Simulation summary

pristine Au(111), ordered monolayer of the alkyne C12H5F17 (R-C≡CH → RCC* + ½ H2, R = 1H,1H,2H,2H-perfluorodecyl), areal density 3.43 nm⁻², 1-molecule supercell / r²SCAN+rVV10 on rev-vdW-DF2 geometries (remark: not checked against measurements; without the herringbone reconstruction) / reaction energy per molecule (from the uncoated surface and the gas, negative if favourable) -0.89 eV / work function of the uncoated surface 5.28 eV
the reaction SiH2Cl2* → SiH2Cl* + Cl* on Si-terminated tetragonal WSi2(112) precovered with 12.9 O per nm², 1.24 nm² cell / harmonic transition-state theory on RPBE//rev-vdW-DF2 (remark: the barrier may be too high, as the path starts above the reactants' lowest state; the surface itself rearranges; the layer rearranges into a higher form than its reference, and a lower one may exist; may include a further rebuilding of the surface) / log10 of the reaction probability per collision from the gas (300 °C, if the layer doesn't block it) -31.2
sapphire (Al2O3), Bi on Al's site, charge +2, no free-carrier scattering, 1e20 defects/cm³, averaged over directions / PBEsol (partly with r²SCAN force constants) + T-matrix and Boltzmann transport (remark: the same calculation in r2SCAN missed its lab check on dopants that give free carriers; the defect's scattering is probably a little low; may not be converged in the phonon mesh) / lattice thermal conductivity at 200 K 34.2 W/(m K) / lattice thermal conductivity at 400 K 18.0 W/(m K) / lattice thermal conductivity at 600 K 12.7 W/(m K)
dimerized Ge(100)-(2×1) with one terminal Ge-F bond per dimer atom, etch step (*Ge)2(*GeF)GeF + H2O(g) → (*Ge)2(*GeF)Ge(OH) + HF(g) (H2O replacing F), simulation box with 1.28 nm² in-plane area / HSE06-D3(BJ)//r²SCAN+rVV10 with a ωB97M-V cluster correction (remark: r2SCAN+rVV10 missed its lab check on barriers) / activation barrier (from the adsorbed state) 0.78 eV / transition-state energy (relative to the separated reactants) 0.11 eV / reverse barrier (from the adsorbed products) 0.51 eV / overall barrier (largest rise from any state to a later one, desorption included) 0.82 eV
the aqueous cleavage of the Si-O bond of SiF3-OTi(OH)3 (a cluster model of a silicate of Ti) by water, 3 further explicit waters, in pure water, associative path / r²SCAN-D4/SMD//B3LYP-D4 (remark: this method missed its lab check; includes the metal's uptake of water; the metal may hold too few waters; forms with a further bridge, which can be much lower, were left out) / Gibbs energy of the reactant complex relative to the separated reactants (25 °C) -8.8 kJ/mol / Gibbs energy of the first transition state relative to the separated reactants (Si-O forms and H transfer, 25 °C) 25.6 kJ/mol / Gibbs energy of the first intermediate relative to the separated reactants (adduct, 25 °C) -15.2 kJ/mol / Gibbs energy of the second transition state relative to the separated reactants (H transfer, 25 °C) 17.9 kJ/mol / Gibbs energy of the second intermediate relative to the separated reactants (adduct, 25 °C) 16.3 kJ/mol / Gibbs energy of the product complex relative to the separated reactants (25 °C) -7.7 kJ/mol
initially unpassivated GaAs(110) with bromine adsorbed to an areal density of 5.9 atoms/nm², reaction 1/2 Br2(g) → Br(surface), periodic surface cell, 1.35 nm² in area / rev-vdW-DF2//r²SCAN+rVV10 (remark: r2SCAN+rVV10 missed its lab check on metals; a rebuilt layer, which a real surface needn't reach) / mean reaction energy (from zero up to this coverage) -1.56 eV / mean reaction energy (from 4.4 per nm² up to this coverage) -1.71 eV
gas-phase pre-insertion complex of BBr$_{3}$ and SiHCl leading to BBr$_{2}$SiHBrCl, spin multiplicity 1 / ωB97M-V//ωB97X-D3(BJ) (remark: not checked against measurements) / enthalpy at 298 K relative to the separated reactants -81.7 kJ/mol
reaction 5 Al(CH3CH(CH2)CH3)3(g) + TiI4(g) → TiAl(s) + 4 Al(CH3CH(CH2)CH3)2I(g) + 7 CH3C(CH2)CH3(g) + 7/2 H2(g) / r²SCAN+rVV10//rev-vdW-DF2 (remark: this method missed its lab check, putting depositions too far uphill) / electronic reaction energy 4.74 eV / reaction free energy with each gas at 1 bar (200 °C) -2.43 eV / reaction free energy with each gas at 1 bar (300 °C) -3.72 eV / reaction free energy with each gas at 1 bar (400 °C) -5.01 eV
low-density SiO$_{2}$ glass, reaction Si-O + HCl → Si-Cl + H-O of one molecule with one Si-O bond, one scissile bond of 1.62 Å selected for a low-lying transition state, with 4 O around the target Si and 2 Si around the leaving O, whose other bond is at 129° to it / r²SCAN on r²SCAN+rVV10 geometries (remark: not checked against measurements; the glass is a bond-switching model) / energy of the molecule beside the bond before it reacts (relative to the free gas and the empty glass) -0.15 eV
hydrogen-covered germanium (001) 2×1 surface, reaction SiCl4(g) + H* → SiCl3* + HCl(g) (exchange with a surface group; the two bonds swap partners) at a surface Sn atom next to Ge, slab model with a 2.56 nm² lateral cell / r²SCAN+rVV10 (remark: not checked against measurements) / reaction energy (from the separated reactants to the separated products) 0.28 eV
HZO [Pc, monoclinic], tungsten–carbon defect pair (WHf–CO), ordered alloy, lowest-energy configuration for each charge state / r²SCAN (remark: not checked against measurements) / relaxation volume (charge -1, Fermi level at the valence band top) 4.1 Å³ / relaxation volume (charge -1, Fermi level at the conduction band bottom) 2.0 Å³
rhodium aluminide [Pm$\bar{3}$m, cubic], vacancy-assisted niobium migration, at a Rh lattice site with a paired Rh vacancy, rich limits bounded by the pure elements or by spontaneously forming vacancies, no competing compounds included / RPBE on r²SCAN geometries (remark: the same calculation in r2SCAN missed its lab check; an upper bound; diffusion in real samples may be far faster) / activation energy of diffusion with equilibrium vacancies (Rh-rich) 4.72 eV / activation energy of diffusion with equilibrium vacancies (Al-rich) 3.14 eV